monoclinic hafnium dioxide (#14), S-Zr pair (S_O–Zr_Hf), charge -1, spin 1/2, on the O site with 3 Hf at a mean 2.08 Å, about C1 symmetry, nucleus: Hf with 7 O at 2.05 to 2.26 Å, 5.6 Å from the atom with the most spin
functional: HSE
remark: hardly checked against measurements for such a metal; the isotropic part lacks core polarization
hafnium-177 hyperfine interaction tensor eigenvalue closest to zero: 6.18 MHz
hafnium-177 hyperfine interaction tensor eigenvalue with the middle absolute value: 6.58 MHz
hafnium-177 hyperfine interaction tensor eigenvalue farthest from zero: 6.74 MHz

HfZrO4 (Pc), Pt on Hf's site, polar orthorhombic phase, Hf and Zr in alternate (001) planes, charge -1, spin 1/2, about C1 symmetry, nucleus: Hf with 7 O at 2.06 to 2.25 Å, 3.57 Å from the atom with the most spin
functional: HSE
remark: hardly checked against measurements for such a metal; the isotropic part lacks core polarization
hafnium-177 hyperfine interaction tensor eigenvalue closest to zero: -1.04 MHz
hafnium-177 hyperfine interaction tensor eigenvalue with the middle absolute value: -1.92 MHz
hafnium-177 hyperfine interaction tensor eigenvalue farthest from zero: -2.05 MHz

HfSiO4 (I41/amd), F on O's site next to N on O's site, charge +1, spin 1/2, about Cs symmetry, nucleus: Hf with 6 O at 2.03 to 2.23 Å, 1 N at 2.28 Å and 1 F at 2.31 Å, 2.28 Å from the atom with the most spin
functional: HSE
remark: the isotropic part lacks core polarization
hafnium-177 hyperfine interaction tensor eigenvalue closest to zero: -15.6 MHz
hafnium-177 hyperfine interaction tensor eigenvalue with the middle absolute value: -16.0 MHz
hafnium-177 hyperfine interaction tensor eigenvalue farthest from zero: -18.0 MHz

alpha-quartz silicon(IV) oxide (#154), Hf-S pair (Hf_Si–S_O), charge -1, spin 1/2, about C1 symmetry, nucleus: Hf with 3 O at 1.94 to 1.97 Å and 1 S at 2.42 Å, part of the defect and with the most spin
functional: HSE
remark: hardly checked against measurements for such a metal; this charge is never the stable one; the orbital term is left out, and may be large; the isotropic part lacks core polarization
hafnium-177 hyperfine interaction tensor eigenvalue closest to zero: 256 MHz
hafnium-177 hyperfine interaction tensor eigenvalue with the middle absolute value: 267 MHz
hafnium-177 hyperfine interaction tensor eigenvalue farthest from zero: 309 MHz

alpha-aluminium oxide (#167), Hf-vacancy pair (Hf_Al–V_Al), charge -3, spin 1/2, about C1 symmetry, nucleus: Hf with 6 O at 1.91 to 2.26 Å, part of the defect and with the most spin
functional: HSE
remark: hardly checked against measurements for such a metal; the orbital term is left out, and may be large; the isotropic part lacks core polarization
hafnium-177 hyperfine interaction tensor eigenvalue closest to zero: -96.7 MHz
hafnium-177 hyperfine interaction tensor eigenvalue with the middle absolute value: -100 MHz
hafnium-177 hyperfine interaction tensor eigenvalue farthest from zero: -159 MHz

2H-aluminium nitride, Hf-Zn pair (Hf_Al–Zn_Al), charge -1, spin 1/2, about Cs symmetry, nucleus: Hf with 5 N at 2.04 to 2.90 Å, part of the defect and with the most spin
functional: HSE
remark: hardly checked against measurements for such a metal; the orbital term is left out, and may be large; the isotropic part lacks core polarization
hafnium-177 hyperfine interaction tensor eigenvalue closest to zero: 66.3 MHz
hafnium-177 hyperfine interaction tensor eigenvalue with the middle absolute value: 70.9 MHz
hafnium-177 hyperfine interaction tensor eigenvalue farthest from zero: 140 MHz